* orthorhombic silicon(IV) selenide: rev-vdW-DF2 net magnetic moment 0.0 μB/atom
* Sc8Te (I4/mmm): r2SCAN density 3.74 g/cm³, energy above competing phases 135 meV/atom, cohesive energy 4.01 eV/atom, states at Fermi level 0.90 per eV per atom
* Ni3Si4 (R-3m), compare: mixture: PBEsol volume in PBEsol 12.70 Å³ per atom, formation energy in PBEsol -0.479 eV per atom
* (11-20)-oriented ErPt5 surface (P6/mmm): r2SCAN surface energy 1.6 J/m2
* TeSe3O (P1), germanium at the tellurium position: r2SCAN+rVV10, against HSE06's band edges defect's acceptor level, above the valence-band top 0.99 eV, defect's deepest level, from the nearer band edge 0.85 eV
* WFe2B4 (Immm): r2SCAN shear modulus 199 GPa, Young's modulus 479 GPa
* Sr3(BO3)2 (strontium orthoborate) (C2/m): an estimate of Eu²⁺'s light (r2SCAN+U ΔSCF and a learned potential's force constants) estimated Stokes shift of Eu²⁺ 0.58 eV, estimated width of Eu²⁺'s emission band at 300 K 335 meV
* Fe2GaAl (Pmmm): r2SCAN energy of the cheapest swap of two unlike atoms -0.05 eV
* Ti8NbV15O56 (R3): HSE06 calculated band gap with spin-orbit coupling 3.46 eV
* Zn2InGaO5 (P6_3/mmc): DD-RSH-CAM with spin-orbit coupling calculated excess of the least direct gap over the band gap by DD-RSH-CAM 0.00 eV
* pyrochlore Tl2Mn2O7, helium interstitial: r2SCAN binding energy of one added He atom -1.44 eV, volume that one added He atom takes up 3.4 Å³, change of the cell's net moment with one He atom added 0.00 μB
* AgMg2AlTe4 (I-42m), cadmium at the aluminum position: r2SCAN+rVV10, against HSE06's band edges defect's donor level, below the conduction-band bottom 2.45 eV, defect's acceptor level, above the valence-band top 0.23 eV, defect's deepest level, from the nearer band edge 0.23 eV
* OsSbS (P2_1/c): HSE06 with spin-orbit coupling where it matters, averaged at 300 K, over all directions mean hole mass in HSE06 1.23 mₑ
* Pt11HfS24 (R-3): rev-vdW-DF2 net magnetic moment 0.0 μB/atom
* In6ReO12 (R-3): r2SCAN largest atomic moment 0.43 μB, magnetisation 0.00 T, lead of parallel spins over the best other order -1 meV per magnetic atom
* Zr8C4O (P-4m2), (201) surface: r2SCAN surface energy 1.9 J/m2